Computed values

Q: What does r2SCAN with HSE06 band edges give for V<sub>Ba</sub> in Sc<sub>2</sub>BaSi<sub>3</sub>O<sub>10</sub> (P2<sub>1</sub>/m)?
A: The ZPL energy for electron capture by the -1 charge state is 4.85 eV, the reorganization energy for electron capture by the q = -1 defect is 1.37 eV, the avg. phonon energy (e⁻ capture at q = -1) is 74 meV, the lower bound to the Huang-Rhys S factor for electron capture at a centre in charge state -1 is 18.6, the configuration-coordinate crossing-point barrier for electron capture by the -1 charge state is 2.20 eV and the luminescence band maximum for radiative capture of an electron by the defect with charge -1 is 3.47 eV.